[PBE] CdSiO3 (R-3c): density = 6.567 g/cm³, mean distance to the nearest neighbour = 1.921 Å, lattice constant a = 5.124 Å, lattice constant c = 12.58 Å, mean distance from the Cd site to its 6 nearest neighbours = 2.411 Å; vs experiment: CdSiO3 (rhombic): density = 4.93 g/cm³
[rev-vdW-DF2] WPI (P6̄m2): density = 9.268 g/cm³, mean distance to the nearest neighbour = 2.631 Å, lattice constant a = 3.379 Å, lattice constant c = 12.39 Å, mean distance from the P site to its 3 nearest neighbours = 2.448 Å
[PBEsol] AgGeF6 (P-1): density = 4.595 g/cm³, mean distance to the nearest neighbour = 1.851 Å, lattice constant a = 4.963 Å, lattice constant b = 5.172 Å, lattice constant c = 5.401 Å, mean distance from the Ge site to its 6 nearest neighbours = 1.822 Å
[r²SCAN] B2 MgPd: density = 6.915 g/cm³, mean distance to the nearest neighbour = 2.732 Å, lattice constant a = 3.155 Å, mean distance from the Pd site to its 8 nearest neighbours = 2.732 Å; vs experiment: a = 3.12 Å (B2)
[PBE] BaCaZr₂O₆ (Imm2): density = 5.298 g/cm³, mean distance to the nearest neighbour = 2.191 Å, lattice constant a = 5.917 Å, lattice constant b = 8.238 Å, lattice constant c = 5.862 Å, shortest distance from Zr to another atom = 2.090 Å
[PBEsol] rocksalt sodium hydride, +1.2% uniaxial strain along [001]: density = 1.438 g/cm³, mean distance to the nearest neighbour = 2.390 Å, shortest distance from Na to its first shell of neighbours = 2.390 Å, longest distance from Na to its first shell of neighbours = 2.425 Å, mean transverse strain = -0.240 %; vs experiment: unstrained NaH (rock-salt, Fm-3m): density = 1.396 g/cm³
[PBE] NaLiAg₂Te₂ (P3̄m1): density = 5.640 g/cm³, mean distance to the nearest neighbour = 2.940 Å, lattice constant a = 4.660 Å, lattice constant c = 7.841 Å, mean distance from the Ag site to its 3 nearest neighbours = 2.862 Å
[PBE] GaAlAs₂ (C2): density = 4.328 g/cm³, mean distance to the nearest neighbour = 2.483 Å, lattice constant a = 5.742 Å, lattice constant b = 17.22 Å, lattice constant c = 5.742 Å, β of the conventional cell = 90.00 °
[rVV10] PdSe2 (Pa-3), +1.5% biaxial strain in the (001) plane: density = 6.839 g/cm³, mean distance to the nearest neighbour = 2.513 Å, shortest distance from Se to its first shell of neighbours = 2.463 Å, longest distance from Se to its first shell of neighbours = 2.693 Å, strain normal to the (001) plane = -1.994 %; vs experiment: unstrained PdSe2 (distorted pyrite-type orthorhombic, Pbca): density = 6.77 g/cm³
[PBE] HfTiVN₃ (C2/m): density = 8.700 g/cm³, mean distance to the nearest neighbour = 2.110 Å, lattice constant a = 5.294 Å, lattice constant b = 9.236 Å, lattice constant c = 5.281 Å, β of the conventional cell = 109.2 °
[PBE] CrWN₂ (P6̄m2) (remark: not the ground state): density = 11.55 g/cm³, mean distance to the nearest neighbour = 2.125 Å, lattice constant a = 2.835 Å, lattice constant c = 5.450 Å, mean distance from the Cr site to its 6 nearest neighbours = 2.121 Å
[PBEsol] ZrHfO₄ (C2): density = 3.060 g/cm³, mean distance to the nearest neighbour = 1.942 Å, lattice constant a = 11.00 Å, lattice constant b = 6.350 Å, lattice constant c = 10.37 Å, β of the conventional cell = 90.00 °
[PBE] ScTaH₂ (Pmmm): density = 8.216 g/cm³, mean distance to the nearest neighbour = 1.941 Å, lattice constant a = 3.055 Å, lattice constant b = 3.063 Å, lattice constant c = 4.923 Å, mean distance from the Ta site to its 4 nearest neighbours = 1.917 Å
[r²SCAN] Au2Pb (Fd-3m), +0.8% biaxial strain in the (001) plane (remark: doubtful: the k-mesh, or the interpolation on it, may be too coarse): density = 15.23 g/cm³, strain normal to the (001) plane = -0.961 %
[PBE] titanium(IV) oxide (Fd3̄m), +3% biaxial strain in the (001) plane: density = 1.769 g/cm³, mean distance to the nearest neighbour = 1.828 Å, shortest distance from Ti to its first shell of neighbours = 1.828 Å, longest distance from Ti to its first shell of neighbours = 1.828 Å, strain normal to the (001) plane = -4.734 %; vs experiment: unstrained TiO2 (rutile, P42/mnm): density = 4.25 g/cm³ (synthetic)
[PBE] Co3NiSi8 (Pm-3m), -4.5% biaxial strain in the (110) plane: density = 5.228 g/cm³, mean distance to the nearest neighbour = 2.245 Å, shortest distance from Co to its first shell of neighbours = 2.243 Å, longest distance from Co to its first shell of neighbours = 2.316 Å, strain normal to the (110) plane = 3.513 %
[PBEsol] HfZr2SiO8 (C222): density = 5.685 g/cm³, mean distance to the nearest neighbour = 1.913 Å, lattice constant a = 5.443 Å, lattice constant b = 10.15 Å, lattice constant c = 5.469 Å, mean distance from the Si site to its 6 nearest neighbours = 1.832 Å
[rev-vdW-DF2] AsMnO₃ (I4mm): density = 4.984 g/cm³, mean distance to the nearest neighbour = 1.893 Å, lattice constant a = 5.111 Å, lattice constant c = 9.072 Å, mean distance from the As site to its 4 nearest neighbours = 2.120 Å
[PBEsol] Ga₂PAs (F4̄3m): density = 4.772 g/cm³, mean distance to the nearest neighbour = 2.383 Å, lattice constant a = 11.10 Å
[PBEsol] common salt (P6₃/mmc): density = 1.804 g/cm³, mean distance to the nearest neighbour = 2.728 Å, lattice constant a = 4.725 Å, lattice constant c = 5.566 Å, mean distance from the Na site to its 4 nearest neighbours = 2.742 Å; vs experiment: NaCl (Fm-3m): density = 2.16 g/cm³ (300 K)
[r²SCAN] KAlSnO₄ (P31c): density = 3.401 g/cm³, mean distance to the nearest neighbour = 1.936 Å, lattice constant a = 5.440 Å, lattice constant c = 9.477 Å, mean distance from the Sn site to its 4 nearest neighbours = 1.940 Å
[PBE] rock-salt SrS (Fm-3m), +1.2% biaxial strain in the (110) plane: density = 3.510 g/cm³, mean distance to the nearest neighbour = 3.038 Å, shortest distance from S to its first shell of neighbours = 3.038 Å, longest distance from S to its first shell of neighbours = 3.067 Å, strain normal to the (110) plane = -0.734 %; vs experiment: unstrained SrS (Fm-3m): density = 3.643 g/cm³
[PBEsol] RuCuNb2 (P4/mmm): density = 9.611 g/cm³, mean distance to the nearest neighbour = 2.706 Å, lattice constant a = 2.970 Å, lattice constant c = 6.865 Å, mean distance from the Nb site to its 14 nearest neighbours = 2.889 Å
[PBEsol] HfGe₃O₈ (Amm2): density = 7.004 g/cm³, mean distance to the nearest neighbour = 1.852 Å, lattice constant a = 3.627 Å, lattice constant b = 6.134 Å, lattice constant c = 11.17 Å, mean distance from the Ge site to its 4 nearest neighbours = 1.867 Å